Computed values

Measurements on AuSb2 (Pa-3) find a formation enthalpy of -4.65 kcal/mol (298 K). At the PET-MAD-S 1.6 (machine-learned potential) level, AuSb2 (space group Pa-3) shows a formation energy from the elements of -0.05 eV per atom.
At the GGA-PBE level, AlVC₂ (space group P3m1) shows a formation energy from the elements of 0.13 eV per atom.